{"formula": "InGaZnO4 in the amorphous phase", "case": "O atom (bonded to 1 In, 1 Ga and 1 Zn; 3.92 Å from the defect) at interstitial H (charge -1; as H on metal; nearest metals Zn at 1.7 Å, Zn at 1.7 Å, Zn at 2.6 Å, Zn at 2.8 Å and Zn at 3.3 Å)", "xc": "r²SCAN", "remark": "such values missed their lab check; a learned potential made the glass; usually not the lowest form at this charge; includes a lasting rearrangement of the glass; the sign means little, as η is near 1", "¹⁷O quadrupolar coupling constant C_Q [MHz]": 5.42, "asymmetry ηQ of the quadrupole coupling tensor": 0.90}
{"formula": "Si-O bond-breaking step in wet etching of low-k SiCOH (modeled by the Si(OSiH3)(CH3)2-OSiH3 cluster) by aqueous HF2⁻", "case": "3 further explicit waters, etchant at 1 mol/L, associative path", "xc": "ωB97M-V/SMD//B3LYP-D4", "remark": "this method missed its lab check", "gas-phase electronic energy term in the Gibbs free energy barrier ΔG‡ at 25 °C [kJ mol⁻¹]": -40.7, "ΔΔG‡_solv (continuum model, 25 °C) [kJ mol⁻¹]": 50.4, "zero-point energy contribution to the Gibbs free energy of activation at 25 °C [kJ mol⁻¹]": 11.7, "ΔH_therm contribution to ΔG‡(25 °C) [kJ mol⁻¹]": -1.8, "entropic barrier −TΔS‡ at 25 °C [kJ mol⁻¹]": 59.9}
{"formula": "ZnCl2 adsorbed on bare Cu(111)", "case": "coverage 1.14 per nm², intact", "xc": "r2SCAN+rVV10", "remark": "at best metastable, as a reacted form is lower in r2SCAN+rVV10", "total Bader charge summed over the adsorbate atoms, net of nuclear charge [e]": -0.44, "ΔΦ [eV]": 0.23}
{"formula": "pristine α-Al2O3(0001)", "case": "C atom (bonded to 3 H and Si; one of 3 alike) of intact adsorbed SiMe3(NMe2), coverage 0.73 per nm²", "xc": "r2SCAN on r2SCAN+rVV10 geometries", "ground-state Bader charge of C [e]": -0.78, "QTAIM charge of C in the presence of the core hole, including the hole's charge [e]": -1.43, "adsorbate Bader electron gain in the core-hole state (overstates charge transfer)": 0.07, "peak-to-peak variation of the initial-state carbon 1s shift among like atoms [eV]": 0.40}
{"formula": "organosilicate glass (SiCOH) with one methyl group to three Si (modelled as Si30C10O55H30)", "case": "reaction Si-O + NH3 → Si-NH2 + H-O of one molecule with one Si-O bond, at one 1.62 Å bond picked for a low transition state, with the attacked Si bonded to 4 O, and the leaving O to 2 Si at an angle of 122° to the bond", "xc": "rev-vdW-DF2 on r2SCAN+rVV10 geometries", "remark": "barely checked against measurements; the glass is a bond-switching model; probably about 0.2 eV too low, to judge by coupled cluster on molecules; the starting state may be no true minimum", "activation energy Ea from the lowest-energy pre-reaction state at the bond [eV]": 1.17}
{"formula": "amorphous indium-gallium oxide (1:2 In:Ga)", "case": "Ga atom (bonded to 5 O at 1.85 to 2.16 Å), defect-free, quenched sample 1", "xc": "LAK on r2SCAN geometries", "remark": "such values missed their lab check; a learned potential made the glass; the sign means little, as η is near 1", "⁷¹Ga NMR quadrupolar coupling parameter C_Q [MHz]": -14.8}
{"formula": "Ge-doped wurtzite AlN with Ge on 18.8% of cation sites and charge-compensating vacancies on 6.25% of cation sites", "case": "stress-free, one quasi-random Al36Ge9N48 cell, single domain", "xc": "PBEsol", "remark": "not checked against measurements", "33 component of the piezoelectric stress tensor e [C m⁻²]": 1.55, "31 component of the piezoelectric stress tensor e [C m⁻²]": -0.65, "15 component of the piezoelectric stress tensor e [C m⁻²]": -0.33, "e31,f [C m⁻²]": -1.11}
{"formula": "adsorbed cyclo[CH2CH2CH2CH2CH] on the Si-terminated NiSi2(111) surface", "xc": "rev-vdW-DF2", "remark": "this method missed its lab check", "reaction energy of formation from gaseous CH4 and gaseous H2 [eV]": 2.91}
{"formula": "a-SiCN:H with 39 at.% H (modeled as Si36N22C28H54)", "case": "reaction Si-H + H2O → Si-OH + H2 of one molecule with one Si-H bond, at one 1.49 Å bond picked as typical, with the attacked Si bonded to 1 H, 1 N and 2 C, and the leaving H to 1 Si, with the molecule beside it, before it reacts", "xc": "r2SCAN+rVV10", "remark": "the glass is a bond-switching model", "net Bader charge of the silicon atom under attack [e]": 2.80, "Bader charge of the leaving hydrogen [e]": -0.67, "atoms-in-molecules (AIM) net charge of the molecule's oxygen [e]": -1.27, "Bader charge q(H) of the transferred atom [e]": 0.63}
{"formula": "[Au(C2H3O2)(H2O)](aq)", "case": "linear, singlet, ligand bound by 1 carboxyl O; ligand, in any protonation state: acetate", "xc": "ωB97M-V/SMD//B3LYP-D4 with no outer waters", "Au–O(carboxyl) Wiberg bond index": 0.40, "Au–O(H2O) WBI": 0.28}
{"formula": "cyclo[CH(Si)CHCHCHCH] adsorbed on Si-terminated tetragonal MoSi2(112)", "xc": "r2SCAN+rVV10//rev-vdW-DF2", "remark": "the same calculation in rev-vdW-DF2 missed its lab check", "formation energy relative to SiH4(g), CH4(g) and H2(g) [eV]": 5.60}
{"formula": "RhAl", "sg": "Pm-3m", "case": "B trapped at a vacancy of Rh, B next to 8 Al and 6 Rh", "xc": "r²SCAN", "QTAIM atomic charge q(B) [e]": -1.53, "Bader atomic volume of boron [Å3]": 15.4}
{"formula": "α-cristobalite SiO2(101) with 2.4 OSiMe3 and 2.4 OH per nm²", "case": "surface C atom (bonded to 3 H, and to F of the adsorbate; 1.5 Å above the adsorbate-free surface's top heavy atom) beside reacted ClF3 (split into CH3Cl (with CH3 from the slab, with no bond to the surface), CH3F (with CH3 from the slab, with no bond to the surface) and 2 × F (on Si)), coverage 0.61 per nm²", "xc": "PBEsol ΔSCF on r2SCAN+rVV10 geometries", "remark": "its lab check passed, but had no case like this; one of several forms of this termination; other products may be lower", "carbon 1s ionisation energy referred to the adsorbate-free surface's vacuum level after calibration against a single measured line [eV]": 291.98}
{"formula": "diamond cubic elemental silicon", "case": "N interstitial defect (N_i), net spin 0 μB at charge +1 and 1 μB at charge 0", "xc": "r²SCAN", "ΔQ (+1/0) [amu^½ Å]": 1.84, "maximum ionic displacement between the +1 and 0 charge states [Å]": 0.32}
{"formula": "the reaction NHN* → NH* + N* on Hf/N-terminated HfN(100)", "xc": "rev-vdW-DF2", "remark": "this method missed its lab check; the program warned about an electronic state; only an estimate, as no saddle converged", "barrier height from the adsorbed reactant to the transition state [eV]": 1.21}
{"formula": "wurtzite-structure GaN with 8.33% of its cation sites occupied by Y", "case": "(0001) film at -3% biaxial strain, one quasi-random Ga44Y4N48 cell", "xc": "PBEsol", "remark": "the same calculation in r2SCAN+rVV10 missed its lab check", "electronic dielectric constant in the basal plane": 5.89, "high-frequency dielectric constant parallel to the c axis": 6.28}